Simulation summary

Pb4CdTe2Se3 (Cm, no. 8)
functional: HSE
mean electron effective mass: 0.23 electron masses